Computed values

At the LAK on r2SCAN geometries level, an In atom (bonded to 6 O at 2.09 to 2.40 Å) in amorphous indium gallium oxide with an atomic In:Ga ratio of 2:1 (pristine, quenched model 3) (remark: such values missed their lab check, which had only other elements; a learned potential made the glass) shows an indium-115 quadrupolar coupling C_Q of -178 MHz. At the LAK on r2SCAN geometries level, an In atom (bonded to 6 O at 2.12 to 2.31 Å) in amorphous In-Ga-Zn-O (In:Ga:Zn = 1:4:1) (pristine, quenched model 6) (remark: such values missed their lab check, which had only other elements; a learned potential made the glass) shows an indium-115 quadrupolar coupling C_Q of -131 MHz. According to r2SCAN, an In atom (bonded to 6 O; 2.53 Å from the defect) at interstitial H (charge -1; as a hydroxyl; nearest metals In at 2.5 Å, In at 2.6 Å, In at 2.8 Å, In at 2.9 Å and In at 3.3 Å) in amorphous In-Zn oxide (In:Zn = 1:2) (remark: such values missed their lab check, which had only other elements; a learned potential made the glass; metals trap two of the electrons, and in HSE06 such forms are almost never as stable as charge +1; includes a lasting rearrangement of the glass) has an indium-115 quadrupolar coupling C_Q of 231 MHz and an asymmetry parameter η of the electric field gradient tensor of 0.75. According to HSE06 on r2SCAN geometries, an In atom (bonded to 5 O; 3.54 Å from the defect) at an O vacancy (charge +2; the missing O was bonded to 2 In and 1 Zn; nearest metals Zn at 1.9 Å, In at 2.2 Å, In at 2.3 Å, In at 3.2 Å and In at 3.5 Å) in amorphous In-Ga-Zn oxide (In:Ga:Zn = 10:1:1) (remark: such values missed their lab check, which had only other elements; a learned potential made the glass) has an indium-115 quadrupolar coupling C_Q of -185 MHz. At the r2SCAN with semicore states level, an In atom (bonded to 5 O at 2.07 to 2.20 Å) in amorphous In-Ga-Zn-O (In:Ga:Zn = 3:1:1) (pristine, quenched model 6) (remark: such values missed their lab check, which had only other elements; a learned potential made the glass) shows an indium-115 quadrupolar coupling C_Q of 238 MHz. At the LAK on r2SCAN geometries level, an In atom (bonded to 4 O; 3.61 Å from the defect) at an O vacancy holding one H (charge +1; as H on metal; the missing O was bonded to 3 In and 1 Zn; nearest metals In at 2.1 Å, In at 2.2 Å, In at 2.5 Å, Zn at 2.7 Å and In at 3.6 Å) in amorphous In-Zn oxide (In:Zn = 2:1) (remark: such values missed their lab check, which had only other elements; a learned potential made the glass; includes a lasting rearrangement of the glass; the sign means little, as η is near 1) shows an indium-115 quadrupolar coupling C_Q of -251 MHz. At the LAK on r2SCAN geometries level, an In atom (bonded to 5 O; 3.90 Å from the defect) at an O vacancy with one H 3.6 Å away (charge -1; as H on metal; the missing O was bonded to 2 In, 1 Ga and 1 Zn; the metals nearest to the vacant site are Zn at 1.8 Å, In at 1.8 Å, Zn at 2.5 Å, In at 2.7 Å and In at 3.5 Å) in amorphous In-Ga-Zn-O (In:Ga:Zn = 4:1:1) (remark: such values missed their lab check, which had only other elements; a learned potential made the glass; it may ionize in a larger cell; metals trap two of the electrons, and in HSE06 such forms are almost never as stable as charge +1) shows an indium-115 quadrupolar coupling C_Q of -220 MHz. According to LAK on r2SCAN geometries, an In atom (bonded to 6 O; 3.32 Å from the defect) at interstitial H (charge -1; as H on metal; nearest metals Zn at 1.7 Å, In at 1.9 Å, Zn at 2.6 Å, In at 3.2 Å and In at 3.3 Å) in amorphous In-Ga-Zn-O (In:Ga:Zn = 5:1:3) (remark: such values missed their lab check, which had only other elements; a learned potential made the glass; usually not the lowest form at this charge; includes a lasting rearrangement of the glass) has an indium-115 quadrupolar coupling C_Q of -144 MHz. At the r2SCAN level, an In atom (bonded to 5 O; to 6 O without the defect; 2.54 Å from the defect) at an O vacancy (charge +2; the missing O was bonded to 1 In, 2 Ga and 1 Zn; nearest metals Zn at 2.2 Å, Ga at 2.3 Å, Ga at 2.3 Å, In at 2.5 Å and Ga at 3.3 Å) in amorphous In-Ga-Zn-O (In:Ga:Zn = 2:3:1) (remark: such values missed their lab check, which had only other elements; a learned potential made the glass; includes a lasting rearrangement of the glass) shows an indium-115 quadrupolar coupling C_Q of 259 MHz and an asymmetry parameter η of the electric field gradient tensor of 0.65. At the HSE06 on r2SCAN geometries level, an In atom (bonded to 5 O; to 6 O without the defect; 2.55 Å from the defect) at an O vacancy (charge 0; the missing O was bonded to 3 In; nearest metals In at 1.8 Å, In at 2.0 Å, In at 2.6 Å, In at 3.5 Å and In at 3.8 Å) in a-In2O3 (remark: such values missed their lab check, which had only other elements; a learned potential made the glass; the structure isn't a minimum in HSE06) shows an indium-115 quadrupolar coupling C_Q of 296 MHz. According to r2SCAN, an In atom (with a share of the trapped electrons; neighbours O at 2.08, 2.21, 2.22 and 2.32 Å; nearest metal Zn at 2.71 Å; 2.45 Å from the defect) at an O vacancy holding one H (charge -1; as H on metal; the missing O was bonded to 2 In and 1 Ga; nearest metals Ga at 2.0 Å, In at 2.4 Å, In at 2.4 Å, Zn at 3.1 Å and Ga at 3.1 Å) in amorphous In-Ga-Zn-O (In:Ga:Zn = 2:1:3) (remark: such values missed their lab check, which had only other elements; a learned potential made the glass; it may ionize in a larger cell; metals trap two of the electrons, and in HSE06 such forms are almost never as stable as charge +1; includes a lasting rearrangement of the glass) has an indium-115 quadrupolar coupling C_Q of -158 MHz and an asymmetry parameter η of the electric field gradient tensor of 0.70. According to LAK on r2SCAN geometries, an In atom (bonded to 5 O and 1 H; to 7 O without the defect; 2.28 Å from the defect) at an O vacancy holding one H (charge +1; as H on metal; the missing O was bonded to 4 In; nearest metals In at 1.9 Å, In at 2.3 Å, In at 2.6 Å, In at 2.8 Å and In at 3.3 Å) in amorphous In-Ga oxide (In:Ga = 3:1) (remark: such values missed their lab check, which had only other elements; a learned potential made the glass) has an indium-115 quadrupolar coupling C_Q of -126 MHz. At the r2SCAN level, an In atom (bonded to 5 O; 2.65 Å from the defect) at interstitial H (charge +1; as a hydroxyl; nearest metals Zn at 2.5 Å, In at 2.7 Å, Zn at 3.0 Å, Zn at 3.1 Å and Ga at 3.4 Å) in low-density amorphous InGaZnO4 (5.24 g/cm³) (remark: such values missed their lab check, which had only other elements; a learned potential made the glass; includes a lasting rearrangement of the glass) shows an indium-115 quadrupolar coupling C_Q of -196 MHz and an asymmetry parameter η of the electric field gradient tensor of 0.48. At the HSE06 on r2SCAN geometries level, an In atom (bonded to 6 O; 2.81 Å from the defect) at interstitial H (charge +1; as a hydroxyl; nearest metals In at 2.4 Å, In at 2.6 Å, Zn at 2.8 Å, In at 2.8 Å and In at 2.8 Å) in amorphous indium zinc oxide with an atomic In:Zn ratio of 5:1 (remark: such values missed their lab check, which had only other elements; a learned potential made the glass) shows an indium-115 quadrupolar coupling C_Q of 174 MHz. At the LAK on r2SCAN geometries level, an In atom (with a share of the trapped electrons; neighbours O at 2.14, 2.21 and 2.25 Å; nearest metal Zn at 2.72 Å; 1.44 Å from the defect) at an O vacancy with one H 2.1 Å away (charge -1; as H on metal; the missing O was bonded to 2 In and 2 Zn; the metals nearest to the vacant site are In at 1.4 Å, Zn at 2.2 Å, Zn at 2.6 Å, Zn at 2.7 Å and In at 2.7 Å) in amorphous In-Ga-Zn-O (In:Ga:Zn = 5:1:6) (remark: such values missed their lab check, which had only other elements; a learned potential made the glass; the structure isn't a minimum in HSE06; it may ionize in a larger cell; metals trap two of the electrons, and in HSE06 such forms are almost never as stable as charge +1; the sign means little, as η is near 1) shows an indium-115 quadrupolar coupling C_Q of 186 MHz and an asymmetry parameter η of the electric field gradient tensor of 0.91. At the HSE06 on r2SCAN geometries level, an In atom (bonded to 5 O; to 4 O without the defect; 2.55 Å from the defect) at interstitial H (charge +1; as a hydroxyl; nearest metals In at 2.6 Å, Zn at 2.6 Å, In at 2.6 Å, In at 2.7 Å and In at 3.2 Å) in amorphous indium zinc oxide with an atomic In:Zn ratio of 1:1 (remark: such values missed their lab check, which had only other elements; a learned potential made the glass) shows an indium-115 quadrupolar coupling C_Q of 231 MHz.